Computed values

Task: estimate the r2SCAN result for AgPdMg4 (F-43m).
Answer: palladium electric field gradient (Vzz) -4.80 ×10²¹ V/m², EFG asymmetry parameter η at the Pd site 0.00, Pd quadrupolar coupling constant CQ (absolute value) 76.7 MHz, highest NQR transition frequency for Pd 23.0 MHz, silver electric field gradient (Vzz) -5.11 ×10²¹ V/m² and EFG asymmetry parameter η at the Ag site 0.00

Task: estimate the r2SCAN result for Cu4TeS3 (Pmn21).
Answer: tellurium electric field gradient (Vzz) -24.9 ×10²¹ V/m² and EFG asymmetry parameter η at the Te site 0.09

Q: What does r²SCAN+U+rVV10 give for CuSeO3 (C2/m)?
A: The copper electric field gradient (Vzz) is -8.78 ×10²¹ V/m², the EFG asymmetry parameter η at the Cu site is 0.11, the Cu quadrupolar coupling constant CQ (absolute value) is 46.7 MHz, the highest NQR transition frequency for Cu is 23.4 MHz, the selenium electric field gradient (Vzz) is -37.5 ×10²¹ V/m² and the EFG asymmetry parameter η at the Se site is 0.14.

Q: What does r²SCAN+rVV10 give for Ba2AlSiP (P21/m)?
A: The aluminum electric field gradient (Vzz) is 4.67 ×10²¹ V/m², the EFG asymmetry parameter η at the Al site is 0.24, the Al quadrupolar coupling constant CQ (absolute value) is 16.6 MHz, the highest NQR transition frequency for Al is 4.91 MHz, the silicon electric field gradient (Vzz) is 1.00 ×10²¹ V/m² and the EFG asymmetry parameter η at the Si site is 0.54.

Q: What does r²SCAN+rVV10 give for AcCdKCl6 (P-31c)?
A: The actinium electric field gradient (Vzz) is 13.1 ×10²¹ V/m², the EFG asymmetry parameter η at the Ac site is 0.00, the chlorine electric field gradient (Vzz) is 5.55 ×10²¹ V/m², the EFG asymmetry parameter η at the Cl site is 0.78, the Cl quadrupolar coupling constant CQ (absolute value) is 11.0 MHz and the highest NQR transition frequency for Cl is 6.01 MHz.

Task: estimate the r2SCAN result for TaMn2Li3S6 (C2/m).
Answer: manganese electric field gradient (Vzz) 0.38 ×10²¹ V/m², EFG asymmetry parameter η at the Mn site 0.63, Mn quadrupolar coupling constant CQ (absolute value) 2.99 MHz, highest NQR transition frequency for Mn 0.842 MHz, tantalum electric field gradient (Vzz) -1.63 ×10²¹ V/m² and EFG asymmetry parameter η at the Ta site 0.68

Task: estimate the r2SCAN result for Nb3Mo2Ir (Cmmm).
Answer: molybdenum electric field gradient (Vzz) -3.95 ×10²¹ V/m², EFG asymmetry parameter η at the Mo site 0.04, Mo quadrupolar coupling constant CQ (absolute value) 2.10 MHz and highest NQR transition frequency for Mo 0.630 MHz

Task: estimate the r2SCAN result for Nb4BaO11 (P6_322).
Answer: barium electric field gradient (Vzz) -6.72 ×10²¹ V/m², EFG asymmetry parameter η at the Ba site 0.00, Ba quadrupolar coupling constant CQ (absolute value) 38.4 MHz and highest NQR transition frequency for Ba 19.2 MHz

Q: What does r2SCAN give for PbRhSr (C2/m)?
A: The lead electric field gradient (Vzz) is 42.1 ×10²¹ V/m² and the EFG asymmetry parameter η at the Pb site is 0.62.

Task: estimate the r2SCAN result for MgPd4Ag3 (I4/mmm).
Answer: magnesium electric field gradient (Vzz) -0.31 ×10²¹ V/m², EFG asymmetry parameter η at the Mg site 0.00, Mg quadrupolar coupling constant CQ (absolute value) 1.49 MHz, highest NQR transition frequency for Mg 0.447 MHz, palladium electric field gradient (Vzz) -3.23 ×10²¹ V/m² and EFG asymmetry parameter η at the Pd site 0.59

Task: estimate the r2SCAN result for Ga2HfSc (P4/mmm).
Answer: scandium electric field gradient (Vzz) 0.12 ×10²¹ V/m², EFG asymmetry parameter η at the Sc site 0.00, Sc quadrupolar coupling constant CQ (absolute value) 0.655 MHz, highest NQR transition frequency for Sc 0.140 MHz, hafnium electric field gradient (Vzz) 11.0 ×10²¹ V/m² and EFG asymmetry parameter η at the Hf site 0.00

Task: estimate the r2SCAN result for TaCu3TeSe2S (Cm).
Answer: selenium electric field gradient (Vzz) -8.32 ×10²¹ V/m², EFG asymmetry parameter η at the Se site 0.13, sulfur electric field gradient (Vzz) -4.82 ×10²¹ V/m², EFG asymmetry parameter η at the S site 0.01, S quadrupolar coupling constant CQ (absolute value) 8.09 MHz and highest NQR transition frequency for S 4.05 MHz

Task: estimate the r2SCAN result for AuRhBa2 (P2_1/m).
Answer: rhodium electric field gradient (Vzz) 5.90 ×10²¹ V/m² and EFG asymmetry parameter η at the Rh site 0.12

Task: estimate the r²SCAN+U result for RhCuNaCl6 (C2/c).
Answer: sodium electric field gradient (Vzz) -0.52 ×10²¹ V/m², EFG asymmetry parameter η at the Na site 0.86, Na quadrupolar coupling constant CQ (absolute value) 1.31 MHz, highest NQR transition frequency for Na 0.730 MHz, copper electric field gradient (Vzz) 21.4 ×10²¹ V/m² and EFG asymmetry parameter η at the Cu site 0.04

Q: What does r2SCAN give for NiAs-type CoSe (P63/mmc)?
A: The cobalt electric field gradient (Vzz) is 1.09 ×10²¹ V/m², the EFG asymmetry parameter η at the Co site is 0.00, the Co quadrupolar coupling constant CQ (absolute value) is 11.0 MHz, the highest NQR transition frequency for Co is 2.36 MHz, the selenium electric field gradient (Vzz) is -2.08 ×10²¹ V/m² and the EFG asymmetry parameter η at the Se site is 0.00.

Q: What does r²SCAN+rVV10 give for HgK4P2 (R-3m)?
A: The phosphorus electric field gradient (Vzz) is 5.67 ×10²¹ V/m² and the EFG asymmetry parameter η at the P site is 0.00.

Task: estimate the r²SCAN+rVV10 result for ordered TlI0.6Br0.4 (C2/m).
Answer: bromine electric field gradient (Vzz) -2.07 ×10²¹ V/m², EFG asymmetry parameter η at the Br site 0.10, Br quadrupolar coupling constant CQ (absolute value) 15.5 MHz and highest NQR transition frequency for Br 7.75 MHz

Task: estimate the r²SCAN+rVV10 result for ReCs2Cl6 (Fm-3m).
Answer: cesium electric field gradient (Vzz) 0.034 ×10²¹ V/m², EFG asymmetry parameter η at the Cs site 0.00, Cs quadrupolar coupling constant CQ (absolute value) 0.0028 MHz, highest NQR transition frequency for Cs 0.0006 MHz, chlorine electric field gradient (Vzz) 14.5 ×10²¹ V/m² and EFG asymmetry parameter η at the Cl site 0.00

Task: estimate the r2SCAN result for Ga3Ir4V (I4/mmm).
Answer: vanadium electric field gradient (Vzz) -0.78 ×10²¹ V/m², EFG asymmetry parameter η at the V site 0.00, V quadrupolar coupling constant CQ (absolute value) 0.981 MHz and highest NQR transition frequency for V 0.210 MHz

Q: What does r2SCAN give for WBaTeO5F2 (P2_1/c)?
A: The barium electric field gradient (Vzz) is -7.39 ×10²¹ V/m², the EFG asymmetry parameter η at the Ba site is 0.66, the Ba quadrupolar coupling constant CQ (absolute value) is 42.2 MHz, the highest NQR transition frequency for Ba is 22.6 MHz, the tungsten electric field gradient (Vzz) is 12.3 ×10²¹ V/m² and the EFG asymmetry parameter η at the W site is 0.51.

Task: estimate the r2SCAN result for LaGe3 (P6_3/mmc).
Answer: lanthanum electric field gradient (Vzz) 6.64 ×10²¹ V/m², EFG asymmetry parameter η at the La site 0.00, La quadrupolar coupling constant CQ (absolute value) 33.1 MHz, highest NQR transition frequency for La 7.08 MHz, germanium electric field gradient (Vzz) -6.77 ×10²¹ V/m² and EFG asymmetry parameter η at the Ge site 0.98

Q: What does r2SCAN give for InRh4Mg2Sc (P4/mmm)?
A: The indium electric field gradient (Vzz) is 0.91 ×10²¹ V/m², the EFG asymmetry parameter η at the In site is 0.00, the In quadrupolar coupling constant CQ (absolute value) is 17.0 MHz and the highest NQR transition frequency for In is 2.83 MHz.

Q: What does r²SCAN+U give for ZnCoO5P (P-1)?
A: The zinc electric field gradient (Vzz) is -7.14 ×10²¹ V/m², the EFG asymmetry parameter η at the Zn site is 0.78, the Zn quadrupolar coupling constant CQ (absolute value) is 21.1 MHz, the highest NQR transition frequency for Zn is 5.78 MHz, the phosphorus electric field gradient (Vzz) is -2.06 ×10²¹ V/m² and the EFG asymmetry parameter η at the P site is 0.46.

Q: What does r2SCAN give for In2Yb (P6_3/mmc)?
A: The indium electric field gradient (Vzz) is 3.95 ×10²¹ V/m², the EFG asymmetry parameter η at the In site is 0.00, the In quadrupolar coupling constant CQ (absolute value) is 73.8 MHz and the highest NQR transition frequency for In is 12.3 MHz.